First-principles data

## rhombohedral Pt3Te2 [R32, #155]
SCAN+rVV10 results
remark: doubtful: it includes the strain energy of another functional's geometry
heat of formation: -0.34 eV atom⁻¹

## LaAg2Al2 [I4/mmm], (100) surface, 6.7 Å film
DFT (PBEsol) results
average DOS within approximately ±0.2 eV of the Fermi level: 0.752 states/eV per atom

## trigonal TaZr2C2N [P3m1, #156], (11-20) face, film 9.7 angstroms in thickness
MS-PBEl results
average DOS within approximately ±0.2 eV of the Fermi level: 0.346 states/eV per atom

## Zr4CN3 [P4/mmm], (110) surface, 9.2 Å film
r2SCAN meta-GGA results
surface formation energy: 1.57 J/m²

## trigonal CoAl (cobalt aluminide) [P3m1, #156]
EAM (force field) results
cell volume per atom: 12.2 Å³ per atom

## cubic ZnMnIn2F6 [Fm-3m, #225], iron replacing manganese (Fe_Mn), substituted fraction x = 1/4
HSE06 hybrid DFT results
remark: doubtful
theoretical largest energy gap near the Fermi level: 3.034 eV

## tetragonal Sr2SnO4 (strontium orthostannate) [P4_2/ncm, #138], iridium replacing tin (Ir_Sn), substituted fraction x = 1/4
r2SCAN+rVV10 results
substitution energy: 3.62 eV

## orthorhombic RuRe3 [Imm2, #44], (100) face, film 4.1 angstroms in thickness
r2SCAN meta-GGA results
avg. NN distance r_NN: 2.500 Å
film thickness measured between the outermost atomic centers: 2.572 Å
shortest interatomic contact: 2.416 Å

## tetragonal CoIrCaSi2 [I-4m2, #119], (100) face, film 4.0 angstroms in thickness
HSEsol results
magnetic moment per atom: 0.34 μB/atom

## hexagonal In2MnTi6 [P-62m, #189], zinc replacing indium (Zn_In), substituted fraction x = 1/6
r2SCAN meta-GGA results
average DOS within approximately ±0.4 eV of the Fermi level: 1.078 states/eV per atom

## cubic AlYLaMg [F-43m, #216]
r2SCAN meta-GGA results
average DOS within approximately ±0.2 eV of the Fermi level: 0.594 states/eV per atom
average electron speed at the Fermi level: 3.256 10⁵ m/s

## trigonal CuLaS2 [P3m1, #156], (11-20) face, film 12.1 angstroms in thickness
DFT (PBEsol) results
VBM depth below vacuum: 4.04 eV

## trigonal TiHf5C3N3 [P3m1, #156], oxygen replacing nitrogen (O_N) (site 2 of 3), substituted fraction x = 1/9
BEEF-vdW results
remark: doubtful: it includes the strain energy of another functional's geometry
substitution energy: -1.46 eV

## La2InGe [Amm2], (010) surface, 9.2 Å film
HSE06 hybrid DFT results
E_vac − E_F: 3.06 eV

## rhombohedral AgReF6 [R-3, #148], technetium replacing rhenium (Tc_Re), substituted fraction x = 1/4
HSE12s results
total spin moment m_s of the cell: 8 μ_B
maximum atom-resolved spin moment: 1.950 μ_B

## Sr4Mg3Ag [P4/mmm]
DFT (PBEsol) results
heat of formation: -0.10 eV atom⁻¹